DFT results

* aminated monoclinic HfO2(001) slab with 3.8 NH2 and 3.8 OH per nm², both in bridge sites, surface Hf atom (bonded to 5 O and N, and to P of the adsorbate; 1.3 Å below the adsorbate-free surface's top heavy atom) beside intact adsorbed PH3, coverage 0.95 per nm²: r²SCAN ΔSCF on r²SCAN+rVV10 geometries (remark: its lab check passed, but had no case like this; the surface is metastable, as it has a lower form; less sure for a transition metal in a compound) ΔBE(Hf 4f7/2) vs. the substrate peak -0.23 eV, Hf 4f7/2 BE shift from the substrate line (initial-state part only) -0.32 eV, final-state (screening) contribution to the Hf 4f7/2 binding energy shift from the substrate line 0.09 eV